Task: estimate the PBEsol result for Ag1 Co2 Ni1 (space group P4mm).
Answer: ΔE<sub>f</sub> 0.20 eV/atom

Task: estimate the r²SCAN+rVV10 result for Ga2 Ni2 Sr1 (space group I4/mmm).
Answer: ΔE<sub>f</sub> -0.39 eV/atom

Q: What does MS-PBEl give for S2 W1 (space group Pmn2<sub>1</sub>) (remark: doubtful: it includes the strain energy of another functional's geometry)?
A: The ΔE<sub>f</sub> is -0.51 eV/atom.
As measured, S2 W1 (P63/mmc) has a formation enthalpy of -259.41 kJ/mol (298 K).

Q: What does SevenNet-0 (machine-learned potential) give for Ga6 La1 Ni4 (space group P-6m2)?
A: The ΔE<sub>f</sub> is -0.49 eV/atom.

Q: What does LDA give for Ag3 As1 K3 Sb1 (space group R3m)?
A: The ΔE<sub>f</sub> is -0.34 eV/atom.

Q: What does r²SCAN+rVV10+SOC give for Hf2RhZn (space group P4/mmm) (remark: doubtful: it includes the strain energy of another functional's geometry)?
A: The ΔE<sub>f</sub> is -0.55 eV/atom.

Task: estimate the r²SCAN-L result for B1 Ba1 Rh1 (space group P4/nmm) (remark: doubtful: it includes the strain energy of another functional's geometry).
Answer: ΔE<sub>f</sub> -0.43 eV/atom

Task: estimate the r²SCAN result for Ag1 W5 (space group Cmmm).
Answer: ΔE<sub>f</sub> 0.49 eV/atom